First-principles data

[r2SCAN] Ca2Au3Ga4Sn (P-4m2): Ca 3d partial density of states at the Fermi level per eV per Ca atom = 0.31, Au 5d partial density of states at the Fermi level per eV per Au atom = 0.088, Ga 4s partial density of states at the Fermi level per eV per Ga atom = 0.048, Ga 4p partial density of states at the Fermi level per eV per Ga atom = 0.41, Sn 5s partial density of states at the Fermi level per eV per Sn atom = 0.053, Sn 5p partial density of states at the Fermi level per eV per Sn atom = 0.23
[r2SCAN] Ho4PdGa12 (Im-3m): Ho 5d partial density of states at the Fermi level per eV per Ho atom = 0.22, Pd 4d partial density of states at the Fermi level per eV per Pd atom = 0.078, Ga 4s partial density of states at the Fermi level per eV per Ga atom = 0.050, Ga 4p partial density of states at the Fermi level per eV per Ga atom = 0.12
[r2SCAN] GdRh₃ (P6₃/mmc): Gd 5d partial density of states at the Fermi level per eV per Gd atom = 0.30, Gd 4f partial density of states at the Fermi level per eV per Gd atom = 0.022, Rh 4d partial density of states at the Fermi level per eV per Rh atom = 0.89
[r2SCAN] SnTi₃ (Pm3̄m): Ti 3d partial density of states at the Fermi level per eV per Ti atom = 1.00, Sn 5s partial density of states at the Fermi level per eV per Sn atom = 0.004, Sn 5p partial density of states at the Fermi level per eV per Sn atom = 0.075
[r2SCAN] Ga₁₁La₃ (Immm): La 5d partial density of states at the Fermi level per eV per La atom = 0.31, La 4f partial density of states at the Fermi level per eV per La atom = 0.11, Ga 4s partial density of states at the Fermi level per eV per Ga atom = 0.053, Ga 4p partial density of states at the Fermi level per eV per Ga atom = 0.16
[r2SCAN] Y3P2Se (P-3m1): Y 4d partial density of states at the Fermi level per eV per Y atom = 0.35, P 3p partial density of states at the Fermi level per eV per P atom = 0.047, Se 4p partial density of states at the Fermi level per eV per Se atom = 0.046
[r2SCAN] Pt2RhGe (Fmmm): Pt 5d partial density of states at the Fermi level per eV per Pt atom = 0.77, Rh 4d partial density of states at the Fermi level per eV per Rh atom = 1.57, Ge 4s partial density of states at the Fermi level per eV per Ge atom = 0.10, Ge 4p partial density of states at the Fermi level per eV per Ge atom = 0.094
[r2SCAN+U] Ge₂MnO₈Pa (I4̄m2): Mn 3d partial density of states at the Fermi level per eV per Mn atom = 0.021, Pa 6d partial density of states at the Fermi level per eV per Pa atom = 0.001, Pa 5f partial density of states at the Fermi level per eV per Pa atom = 0.011, Ge 4s partial density of states at the Fermi level per eV per Ge atom = 0.00, Ge 4p partial density of states at the Fermi level per eV per Ge atom = 0.001, O 2p partial density of states at the Fermi level per eV per O atom = 0.063
[r2SCAN] AlPtRuZn (F4̄3m): Ru 4d partial density of states at the Fermi level per eV per Ru atom = 0.62, Pt 5d partial density of states at the Fermi level per eV per Pt atom = 0.14, Zn 3d partial density of states at the Fermi level per eV per Zn atom = 0.017, Al 3p partial density of states at the Fermi level per eV per Al atom = 0.14
[r2SCAN] BiInO₆Sb (P4₂nm): O 2p partial density of states at the Fermi level per eV per O atom = 0.24
[r2SCAN] Ag9Au2Sn (P4/mmm): Ag 4d partial density of states at the Fermi level per eV per Ag atom = 0.045, Au 5d partial density of states at the Fermi level per eV per Au atom = 0.065, Sn 5s partial density of states at the Fermi level per eV per Sn atom = 0.089, Sn 5p partial density of states at the Fermi level per eV per Sn atom = 0.67
[r2SCAN] Co₂₄Mn₅ (I4̄3m): Mn 3d partial density of states at the Fermi level per eV per Mn atom = 0.30, Co 3d partial density of states at the Fermi level per eV per Co atom = 0.76
[r2SCAN] Ge₆Mg₇Pr₄ (C2/m): Pr 5d partial density of states at the Fermi level per eV per Pr atom = 1.14, Ge 4s partial density of states at the Fermi level per eV per Ge atom = 0.016, Ge 4p partial density of states at the Fermi level per eV per Ge atom = 0.21
[r2SCAN] NbVMo2 (Pmma): Nb 4d partial density of states at the Fermi level per eV per Nb atom = 0.38, V 3d partial density of states at the Fermi level per eV per V atom = 0.63, Mo 4d partial density of states at the Fermi level per eV per Mo atom = 0.51
[r2SCAN] Al₃Mn₄V (P4/mmm): V 3d partial density of states at the Fermi level per eV per V atom = 0.31, Mn 3d partial density of states at the Fermi level per eV per Mn atom = 0.52, Al 3p partial density of states at the Fermi level per eV per Al atom = 0.19
[r2SCAN] YTaGa (P4/nmm): Y 4d partial density of states at the Fermi level per eV per Y atom = 0.32, Ta 5d partial density of states at the Fermi level per eV per Ta atom = 0.51, Ga 4s partial density of states at the Fermi level per eV per Ga atom = 0.006, Ga 4p partial density of states at the Fermi level per eV per Ga atom = 0.19